- Sr₃SeTe₂ (010) surface (Immm), 13.0 Å thick film: DFT-r2SCAN VBM depth below vacuum 4.62 eV